First-principles data

formula & symmetry & system & functional & result \\
\hline
tetragonal Mg4RhPd & P4/mmm & - & r²SCAN & K0 69 GPa \\
NaAuS & Ccc2 & temperature: 300 & Boltzmann equation in the hybrid HSE06 & average lattice thermal conductivity at 300 K from the Boltzmann transport equation (HSE06) 0.93 W/m-K; lattice thermal conductivity along the least conductive direction at 300 K (BTE, HSE06) 0.84 W/m-K; κL anisotropy (max/min) at 300 K from the HSE06 phonon BTE 1.31; average fractional linewidth Γ/ω at T = 300 K from the HSE06 phonon BTE 4.30 %; wave-like tunneling fraction of κL at 300 K from the Boltzmann transport equation with HSE06 20.00 % \\